Q: What does r2SCAN+D3(BJ)-ATM give for the (010) face of monoclinic K2HgTe2 (space group C2/m, No. 12) (10.6 Å film)?
A: The E_vac − E_VBM is 4.83 eV.

Task: estimate the HSEsol result for the (110) face of tetragonal BaCa3Se4 (space group P4/mmm, No. 123) (9.2 Å film).
Answer: E_vac − E_VBM 4.97 eV

Q: What does r2SCAN+D4 give for the (11-20) face of rhombohedral BeHgS2 (space group R3m, No. 160) (9.3 Å film)?
A: The E_vac − E_VBM is 5.92 eV.

Task: estimate the HSE06 result for the (010) face of orthorhombic CsKZnSn (space group Ama2, No. 40) (12.3 Å film).
Answer: E_vac − E_VBM 2.33 eV